{"formula": "aqueous [CeF5(OH)]²⁻", "case": "octahedral, singlet", "xc": "B3LYP-D4/C-PCM with 12 explicit outer waters", "d_avg(Ce–F) [Å]": 2.194, "average cerium–hydroxide bond distance [Å]": 2.246, "number of H-bonds donated to outer-shell waters": 0.00, "hydrogen-bond number N_HB (donor: outer waters, acceptor: solute)": 8}